We ran r2SCAN+U, quasi-harmonic to first order on tetragonal CrFeTeO$_{6}$ [P4$_{2}$nm, No. 102] and found that its average linear thermal expansion coefficient at 300 K (r2SCAN+U) is 4.7 ppm/°C, its average linear CTE (300–1000 K, r2SCAN+U) is 6.3 ppm/°C, its mean Grüneisen coefficient at 300 K using Hubbard-corrected r2SCAN is 1.04 and its product of volumetric thermal expansion coefficient and isothermal bulk modulus at 300 K (r2SCAN+U) is 2.89 MPa/K.

When Ag2BiO3 [Pnn2] is calculated with Boltzmann equation in r2SCAN, the r2SCAN Boltzmann-equation mean phonon linewidth relative to frequency at 300 K is 19.90 %.

We ran HSE06 hybrid DFT on orthorhombic zirconium titanate (ZrTiO$_{4}$) [P2$_{1}$2$_{1}$2, No. 18] and found that its a-axis lattice thermal conductivity at 300 K (BTE, HSE06) is 3.83 W/(m K), its phononic thermal conductivity κ$_{ph}$ parallel to the crystallographic b axis at 300 K from the BTE at the HSE06 level is 4.26 W/(m K), its κ$_{L}$ along c at 300 K (HSE06, phonon BTE) is 2.77 W/(m K), its thermal-conductivity-weighted median phonon mean free path at 300 K from HSE06 BTE calculations is 20.6 nm, its average lattice thermal conductivity without isotope scattering at 300 K from the Boltzmann transport equation using HSE06 is 3.63 W/(m K) and its four-phonon scattering rate normalized to the total rate for heat-carrying phonons at 300 K (BTE at the HSE06 level) is 12.9 %.

We ran r2SCAN meta-GGA on orthorhombic GaSc$_{2}$Ge [Amm2, No. 38] and found that its bulk modulus K is 92 GPa.

When orthorhombic Ga$_{2}$CuAsTe$_{2}$ [Cmc2$_{1}$, No. 36] is calculated with r2SCAN+rVV10, the density ρ is 5.74 g cm⁻³, the formation energy with respect to competing phases is 101 meV/atom and the atomisation energy per atom is 3.30 eV per atom.

We ran r2SCAN meta-GGA on the (201) surface plane of tetragonal AlIn$_{5}$Mg$_{4}$ [P4/m, No. 83] and found that its work function is 3.93 eV.

When the (12-30) surface of Sm3MnAlS7 [P63] is calculated with r2SCAN meta-GGA, the surface energy γ is 0.77 J/m2.

We ran r2SCAN meta-GGA on the (100) surface of Hf3Al3C [Fd-3m] and found that its surface energy γ is 2.09 J/m2.

We ran r2SCAN meta-GGA on monoclinic hafnium zirconate (HfZrO$_{4}$) [P2$_{1}$/c, No. 14] and found that its LTC in the direction of easiest heat flow at 300 K from the phonon Boltzmann equation at the r2SCAN level is 17.10 W/(m K).

We ran DFT (r2SCAN) on orthorhombic Mn$_{2}$Sr$_{2}$O$_{5}$ [Pbam, No. 55] (start: r²SCAN) and found that its r2SCAN mean-field band gap underlying one-shot GW is 1.65 eV.

When the (0001) surface plane of hexagonal GaFe$_{3}$Si$_{2}$ [P6/mmm, No. 191] is calculated with r2SCAN meta-GGA, the surface energy γ is 2.04 J/m2.

When Sc2Zn3 [Cmcm] is calculated with r2SCAN meta-GGA (remark: the magnetic order is undecided), the magnetization M is 0.00 μB/atom.